Computed values

When gaseous ZrCp(NMe2) (name: (cyclopentadienyl)(dimethylamido)zirconium) is calculated with binary-encounter-Bethe (BEB) theory on Hartree-Fock orbitals with an ωB97M-V threshold (remark: not checked against measurements; Hartree-Fock's electronic state may differ from DFT's), the total electron ionization cross section at 50 eV is 23.5 Å², the total electron ionization cross section at 70 eV is 24.4 Å², the total electron ionization cross section at 100 eV is 23.5 Å², the total electron ionization cross section at 200 eV is 18.4 Å², the total electron ionization cross section at 500 eV is 10.7 Å² and the total electron ionization cross section at 1000 eV is 6.46 Å².

When gaseous Mo(EtCp) (name: (ethylcyclopentadienyl)molybdenum) is calculated with binary-encounter-Bethe (BEB) theory on Hartree-Fock orbitals with an ωB97M-V threshold (remark: not checked against measurements; Hartree-Fock's electronic state may differ from DFT's), the total electron ionization cross section at 50 eV is 20.8 Å², the total electron ionization cross section at 70 eV is 21.6 Å², the total electron ionization cross section at 100 eV is 20.8 Å², the total electron ionization cross section at 200 eV is 16.4 Å², the total electron ionization cross section at 500 eV is 9.55 Å² and the total electron ionization cross section at 1000 eV is 5.78 Å².

When gaseous Zr(NMe2)2(OH) (name: bis(dimethylamido)(hydroxo)zirconium) is calculated with binary-encounter-Bethe (BEB) theory on Hartree-Fock orbitals with an ωB97M-V threshold (remark: not checked against measurements; Hartree-Fock's electronic state may differ from DFT's), the total electron ionization cross section at 50 eV is 20.9 Å², the total electron ionization cross section at 70 eV is 22.2 Å², the total electron ionization cross section at 100 eV is 21.7 Å², the total electron ionization cross section at 200 eV is 17.4 Å², the total electron ionization cross section at 500 eV is 10.3 Å² and the total electron ionization cross section at 1000 eV is 6.25 Å².

When gaseous Mo(NCMe) (name: (acetonitrile)molybdenum) is calculated with binary-encounter-Bethe (BEB) theory on Hartree-Fock orbitals with an ωB97M-V threshold (remark: not checked against measurements; Hartree-Fock's electronic state may differ from DFT's), the total electron ionization cross section at 50 eV is 11.9 Å², the total electron ionization cross section at 70 eV is 12.4 Å², the total electron ionization cross section at 100 eV is 12.0 Å², the total electron ionization cross section at 200 eV is 9.52 Å², the total electron ionization cross section at 500 eV is 5.60 Å² and the total electron ionization cross section at 1000 eV is 3.40 Å².

When gaseous Nb(OEt)3 (name: triethoxoniobium) is calculated with binary-encounter-Bethe (BEB) theory on Hartree-Fock orbitals with an ωB97M-V threshold (remark: not checked against measurements; Hartree-Fock's electronic state may differ from DFT's), the total electron ionization cross section at 50 eV is 24.0 Å², the total electron ionization cross section at 70 eV is 25.7 Å², the total electron ionization cross section at 100 eV is 25.4 Å², the total electron ionization cross section at 200 eV is 20.6 Å², the total electron ionization cross section at 500 eV is 12.3 Å² and the total electron ionization cross section at 1000 eV is 7.50 Å².

We ran binary-encounter-Bethe (BEB) theory on Hartree-Fock orbitals with an ωB97M-V threshold on gaseous TiCl (name: titanium monochloride) (remark: not checked against measurements; Hartree-Fock's electronic state may differ from DFT's) and found that its total electron ionization cross section at 50 eV is 7.50 Å², its total electron ionization cross section at 70 eV is 7.57 Å², its total electron ionization cross section at 100 eV is 7.16 Å², its total electron ionization cross section at 200 eV is 5.54 Å², its total electron ionization cross section at 500 eV is 3.23 Å² and its total electron ionization cross section at 1000 eV is 1.95 Å².

When gaseous Ru(CO)(CNMe) (name: carbonyl(methyl isocyanide)ruthenium) is calculated with binary-encounter-Bethe (BEB) theory on Hartree-Fock orbitals with an ωB97M-V threshold (remark: not checked against measurements; Hartree-Fock's electronic state may differ from DFT's; a ground state's spin is unsure), the total electron ionization cross section at 50 eV is 15.1 Å², the total electron ionization cross section at 70 eV is 16.0 Å², the total electron ionization cross section at 100 eV is 15.8 Å², the total electron ionization cross section at 200 eV is 12.8 Å², the total electron ionization cross section at 500 eV is 7.72 Å² and the total electron ionization cross section at 1000 eV is 4.72 Å².

We ran binary-encounter-Bethe (BEB) theory on Hartree-Fock orbitals with an ωB97M-V threshold on gaseous SiH2(vinyl) (name: dihydrido(vinyl)silicon) (remark: not checked against measurements) and found that its total electron ionization cross section at 50 eV is 8.82 Å², its total electron ionization cross section at 70 eV is 9.02 Å², its total electron ionization cross section at 100 eV is 8.52 Å², its total electron ionization cross section at 200 eV is 6.46 Å², its total electron ionization cross section at 500 eV is 3.66 Å² and its total electron ionization cross section at 1000 eV is 2.19 Å².

When gaseous Ga(allyl)2 (name: bis(allyl)gallium) is calculated with binary-encounter-Bethe (BEB) theory on Hartree-Fock orbitals with an ωB97M-V threshold (remark: not checked against measurements), the total electron ionization cross section at 50 eV is 17.5 Å², the total electron ionization cross section at 70 eV is 18.3 Å², the total electron ionization cross section at 100 eV is 17.7 Å², the total electron ionization cross section at 200 eV is 14.0 Å², the total electron ionization cross section at 500 eV is 8.29 Å² and the total electron ionization cross section at 1000 eV is 5.09 Å².

When gaseous Ta(NtBu)(OH) (name: (tert-butylimido)(hydroxo)tantalum) is calculated with binary-encounter-Bethe (BEB) theory on Hartree-Fock orbitals with an ωB97M-V threshold (remark: not checked against measurements; Hartree-Fock's electronic state may differ from DFT's; spin-contaminated), the total electron ionization cross section at 50 eV is 18.7 Å², the total electron ionization cross section at 70 eV is 19.7 Å², the total electron ionization cross section at 100 eV is 19.1 Å², the total electron ionization cross section at 200 eV is 15.2 Å², the total electron ionization cross section at 500 eV is 8.92 Å² and the total electron ionization cross section at 1000 eV is 5.42 Å².

We ran binary-encounter-Bethe (BEB) theory on Hartree-Fock orbitals with an ωB97M-V threshold on gaseous BCl2(OH2) (name: aquadichloroboron) (remark: not checked against measurements) and found that its total electron ionization cross section at 50 eV is 10.1 Å², its total electron ionization cross section at 70 eV is 10.6 Å², its total electron ionization cross section at 100 eV is 10.3 Å², its total electron ionization cross section at 200 eV is 8.05 Å², its total electron ionization cross section at 500 eV is 4.68 Å² and its total electron ionization cross section at 1000 eV is 2.83 Å².

When gaseous GaMe2(NEt2) (name: (diethylamido)dimethylgallium) is calculated with binary-encounter-Bethe (BEB) theory on Hartree-Fock orbitals with an ωB97M-V threshold (remark: not checked against measurements), the total electron ionization cross section at 50 eV is 20.6 Å², the total electron ionization cross section at 70 eV is 21.9 Å², the total electron ionization cross section at 100 eV is 21.4 Å², the total electron ionization cross section at 200 eV is 17.2 Å², the total electron ionization cross section at 500 eV is 10.2 Å² and the total electron ionization cross section at 1000 eV is 6.29 Å².